At the r²SCAN level, an O atom (bonded to 3 Ga; 2.76 Å from the defect) at an O vacancy holding one H (charge +1; as H on metal; the missing O was bonded to 3 Ga; nearest metals Ga at 1.7 Å, Ga at 2.1 Å, Ga at 2.3 Å, Ga at 3.3 Å and Ga at 3.3 Å) in non-crystalline Ga2O3 (remark: not checked against measurements; a learned potential made the glass; without the cell's charged background, about 0.2 eV higher per unit of positive charge; with the core hole its sign may differ) shows an initial-state O 1s core-level binding energy shift relative to the O average in the defect-free film of 0.31 eV and an O 1s binding energy shift in the initial-state approximation, relative to the same atom without the defect of 0.52 eV.
According to r²SCAN, an O atom (bonded to 3 Ga; 3.18 Å from the defect) at interstitial H (charge +1; as a hydroxyl; nearest metals Ga at 2.4 Å, Ga at 2.5 Å, Ga at 2.9 Å, Ga at 3.1 Å and Zn at 3.3 Å) in amorphous oxide of Ga and Zn in the atomic ratio 5:1 (remark: not checked against measurements; a learned potential made the glass; without the cell's charged background, about 0.2 eV higher per unit of positive charge; with the core hole its sign may differ) has an initial-state O 1s core-level binding energy shift relative to the O average in the defect-free film of 0.98 eV and an O 1s binding energy shift in the initial-state approximation, relative to the same atom without the defect of 0.21 eV.
At the r²SCAN+rVV10//rev-vdW-DF2 level, the elementary step Ru(C2H5)Cp(CO)2* → Ru(CH3CH)Cp(CO)2* + H* on the Ru(10-15) surface precovered with 8.9 NH species per nm² (slab area 1.69 × 10⁻¹⁴ cm² per cell) (remark: the same calculation in rev-vdW-DF2 missed its lab check on clean surfaces' barriers) shows a barrier height from the adsorbed reactant to the transition state of 0.04 eV and a transition-state energy relative to the gas-phase reactant of -2.01 eV.
According to PBEsol on r²SCAN+rVV10 geometries, a free-standing (001) slab of polar orthorhombic (Pca21) Hf0.5Zr0.5O2 with 6 cation layers (polar axis c, Hf and Zr in alternate planes, 1×2 cell, with 2 × (OH⁻ added on the positive face and H⁺ added on the negative face), doped with 1 Y for Hf and 1 interstitial H per 53 Å² cell, dopants in the outermost cation layer at the polarization's positive face) (remark: the same calculation in r2SCAN+rVV10 missed its lab check; includes a lasting rearrangement of the host) has a segregation energy of Y dopants from mid-film sites (negative if energetically favourable) of -1.025 eV per Y.